Computed values

[r²SCAN+rVV10] clean InSb (110) facet, neutral As atom on Sb's site, 1.80 nm² cell: Bader partial charge on arsenic in the outermost atomic layer = -0.69 e, Bader charge of As in the first subsurface layer = -0.81 e, Bader charge of the As atom in the third atomic layer = -0.81 e, net atomic charge of As from Bader analysis, fourth atomic layer = -0.80 e, q_Bader(As), sixth atomic layer = -0.81 e
[LAK on r²SCAN geometries] Zr-doped GaAs (F-43m, 6.25% of Ga sites substituted, 1.4×10²¹ cm⁻³), periodic array of neutral dopants, at the undoped r2SCAN lattice, no spin-orbit coupling (remark: not checked against measurements): calculated majority-channel Zr d gap-level centroid, E − E_VBM = 1.41 eV, calculated bottom edge of the Zr d level (majority spin) in the gap relative to the VBM = 1.21 eV, calculated highest energy of the majority-spin Zr d-like gap state above the top of the valence band = 1.54 eV, filling of the majority-spin Zr d level in the gap = 49 %, Zr-projected weight of the spin-majority Zr d gap state = 70 %